## InGaZnO4 (amorphous, quench rate = 3 K/ps), Zn atom (bonded to 4 O at 1.91 to 2.01 Å) (the lower in coupling of 2 such), no defects, quench #8
LAK on r2SCAN geometries results
remark: such values missed their lab check; a learned potential made the glass
quadrupole coupling C_Q of ⁶⁷Zn: -18.5 MHz

## amorphous ternary oxide containing indium and zinc in a mole ratio of 1 to 5, Zn atom (bonded to 3 O and 1 H; to 4 O without the defect; 1.98 Å from the defect) at an O vacancy holding two H (charge 0; as two H on metals; the missing O was bonded to 1 In and 3 Zn; nearest metals Zn at 2.0 Å, Zn at 2.1 Å, In at 2.4 Å, Zn at 2.6 Å and Zn at 2.6 Å)
HSE06 on r2SCAN geometries results
remark: such values missed their lab check; a learned potential made the glass
quadrupole coupling C_Q of ⁶⁷Zn: 40.8 MHz

## amorphous In-Ga-Zn-O (In:Ga:Zn = 3:1:2), Zn atom (bonded to 4 O at 1.96 to 2.02 Å), no defects, quench #5
HSE06 on r2SCAN geometries results
remark: such values missed their lab check; a learned potential made the glass
quadrupole coupling C_Q of ⁶⁷Zn: 32.4 MHz

## amorphous In-Zn oxide (In:Zn = 1:2), Zn atom (bonded to 4 O; 2.89 Å from the defect) at an O vacancy (charge 0; the missing O was bonded to 2 In and 2 Zn; nearest metals Zn at 1.7 Å, In at 1.8 Å, In at 2.1 Å, Zn at 2.9 Å and Zn at 3.5 Å)
r2SCAN meta-GGA results
remark: such values missed their lab check; a learned potential made the glass; it may ionize in a larger cell
quadrupole coupling C_Q of ⁶⁷Zn: -28.4 MHz
field-gradient asymmetry η: 0.82

## amorphous In-Ga-Zn oxide (In:Ga:Zn = 3:1:1), Zn atom (bonded to 4 O; 3.60 Å from the defect) at an O vacancy (charge 0; the missing O was bonded to 3 In; nearest metals In at 1.7 Å, In at 1.8 Å, In at 2.2 Å, In at 3.2 Å and Ga at 3.6 Å)
r2SCAN meta-GGA results
remark: such values missed their lab check; a learned potential made the glass
quadrupole coupling C_Q of ⁶⁷Zn: 22.7 MHz
field-gradient asymmetry η: 0.48

## amorphous In-Ga-Zn-O (In:Ga:Zn = 1:3:6), Zn atom (bonded to 4 O; 3.89 Å from the defect) at an O vacancy (charge +2; the missing O was bonded to 1 In, 1 Ga and 1 Zn; nearest metals Ga at 2.3 Å, Zn at 2.4 Å, In at 2.5 Å, Ga at 2.7 Å and Zn at 3.2 Å)
r2SCAN meta-GGA results
remark: such values missed their lab check; a learned potential made the glass
quadrupole coupling C_Q of ⁶⁷Zn: 13.0 MHz
field-gradient asymmetry η: 0.38

## amorphous Ga-Zn oxide (Ga:Zn = 1:1), Zn atom (bonded to 3 O; to 4 O without the defect; 2.84 Å from the defect) at interstitial H (charge -1; as a hydroxyl; nearest metals Ga at 2.5 Å, Ga at 2.5 Å, Zn at 2.5 Å, Zn at 2.6 Å and Zn at 2.8 Å)
HSE06 on r2SCAN geometries results
remark: such values missed their lab check; a learned potential made the glass; metals trap two of the electrons, and in HSE06 such forms are almost never as stable as charge +1
quadrupole coupling C_Q of ⁶⁷Zn: 33.7 MHz

## amorphous In-Ga-Zn oxide (In:Ga:Zn = 1:1:4), Zn atom (with a share of the trapped electrons; neighbours O at 1.89, 2.02 and 2.06 Å; nearest metal Ga at 2.35 Å; 2.35 Å from the defect) at interstitial H (charge -1; as a hydroxyl; nearest metals Zn at 2.3 Å, In at 2.6 Å, Ga at 2.7 Å, In at 2.8 Å and Ga at 2.8 Å)
HSE06 on r2SCAN geometries results
remark: such values missed their lab check; a learned potential made the glass; it may ionize in a larger cell; metals trap two of the electrons, and in HSE06 such forms are almost never as stable as charge +1
quadrupole coupling C_Q of ⁶⁷Zn: -30.4 MHz
field-gradient asymmetry η: 0.30

## amorphous ternary oxide containing gallium and zinc in a mole ratio of 1 to 5, Zn atom (bonded to 4 O; 3.44 Å from the defect) at an O vacancy holding one H (charge -1; as H on metal; the missing O was bonded to 4 Zn; nearest metals Zn at 1.4 Å, Zn at 1.6 Å, Zn at 1.8 Å, Zn at 2.2 Å and Zn at 3.6 Å)
r2SCAN meta-GGA results
remark: such values missed their lab check; a learned potential made the glass; metals trap two of the electrons, and in HSE06 such forms are almost never as stable as charge +1
quadrupole coupling C_Q of ⁶⁷Zn: -13.4 MHz
field-gradient asymmetry η: 0.84

## amorphous In-Ga-Zn-O (In:Ga:Zn = 1:1:2), Zn atom (bonded to 3 O at 1.84 to 2.03 Å), no defects, quench #1
r2SCAN with semicore states results
remark: such values missed their lab check; a learned potential made the glass; the sign means little, as η is near 1
quadrupole coupling C_Q of ⁶⁷Zn: 48.8 MHz

## amorphous In-Ga-Zn-O (In:Ga:Zn = 4:2:3), Zn atom (neighbours O at 1.94, 1.96, 1.97 and 1.99 Å; nearest metal In at 3.07 Å; 2.01 Å from the defect) at an O vacancy (charge +2; the missing O was bonded to 1 Ga and 2 Zn; nearest metals Zn at 2.0 Å, Ga at 2.1 Å, Zn at 2.3 Å, In at 3.5 Å and Ga at 3.6 Å)
r2SCAN meta-GGA results
remark: such values missed their lab check; a learned potential made the glass
quadrupole coupling C_Q of ⁶⁷Zn: 17.4 MHz
field-gradient asymmetry η: 0.40

## amorphous In-Ga-Zn-O (In:Ga:Zn = 2:1:1), Zn atom (bonded to 3 O at 1.83 to 1.92 Å), no defects, quench #1
HSE06 on r2SCAN geometries results
remark: such values missed their lab check; a learned potential made the glass
quadrupole coupling C_Q of ⁶⁷Zn: 58.1 MHz

## amorphous ternary oxide containing indium and zinc in a mole ratio of 1 to 3, Zn atom (bonded to 4 O; 3.29 Å from the defect) at interstitial H (charge -1; as H on metal; nearest metals Zn at 1.7 Å, Zn at 1.8 Å, In at 2.7 Å, Zn at 2.7 Å and Zn at 2.9 Å)
r2SCAN meta-GGA results
remark: such values missed their lab check; a learned potential made the glass; usually not the lowest form at this charge
quadrupole coupling C_Q of ⁶⁷Zn: -16.3 MHz
field-gradient asymmetry η: 0.86

## amorphous In-Ga-Zn-O (In:Ga:Zn = 5:1:6), Zn atom (with a share of the trapped electrons; neighbours O at 1.91, 2.00 and 2.04 Å; nearest metal In at 2.65 Å; 2.9 Å from the defect) at interstitial H (charge -1; as a hydroxyl; nearest metals Zn at 2.5 Å, In at 2.6 Å, In at 2.6 Å, Ga at 2.7 Å and Zn at 2.9 Å)
LAK on r2SCAN geometries results
remark: such values missed their lab check; a learned potential made the glass; it may ionize in a larger cell; metals trap two of the electrons, and in HSE06 such forms are almost never as stable as charge +1
quadrupole coupling C_Q of ⁶⁷Zn: -17.0 MHz
field-gradient asymmetry η: 0.32

## amorphous ternary oxide containing gallium and zinc in a mole ratio of 5 to 1, Zn atom (bonded to 4 O; 3.48 Å from the defect) at an O vacancy holding one H (charge -1; as H on metal; the missing O was bonded to 3 Ga; nearest metals Ga at 1.5 Å, Ga at 1.7 Å, Ga at 2.1 Å, Ga at 3.2 Å and Ga at 3.4 Å)
r2SCAN meta-GGA results
remark: such values missed their lab check; a learned potential made the glass; metals trap two of the electrons, and in HSE06 such forms are almost never as stable as charge +1
quadrupole coupling C_Q of ⁶⁷Zn: 18.5 MHz
field-gradient asymmetry η: 0.56

## amorphous In-Ga-Zn-O (In:Ga:Zn = 1:3:2), Zn atom (bonded to 4 O at 1.95 to 2.15 Å), no defects, quench #7
HSE06 on r2SCAN geometries results
remark: such values missed their lab check; a learned potential made the glass
quadrupole coupling C_Q of ⁶⁷Zn: 22.0 MHz